| Compound | Symmetry | Case | Functional | Remark | Distance between the Pd-Pd neighbours that the load stretches most (at 21% shear strain) [Å] |
|---|---|---|---|---|---|
| palladium | Fm3̄m | pure shear stress on the (111) plane in the [11̄0] direction | r2SCAN | a lower, probably false magnetic state was set aside | 3.073 |